| Formula | Case | Method | Effective coordination number of Gd | Mean bond length of Gd [Å] | Effective coordination number of Zr | Mean bond length of Zr [Å] | Effective coordination number of O | Mean bond length of O [Å] |
|---|---|---|---|---|---|---|---|---|
| O-deficient, Gd-doped monoclinic ZrO<sub>2</sub> (P21/c), 6.25% of cation sites holding Gd and 1.56% of O sites empty for charge neutrality | in-plane cell vectors of the polar phase's (001) plane scaled by +2% biaxial strain, own orientation of lowest energy, one special quasi-random Zr<sub>30</sub>Gd<sub>2</sub>O<sub>63</sub> cell | r2SCAN+rVV10 | 6.8 | 2.299 | 6.6 | 2.138 | 3.4 | 2.145 |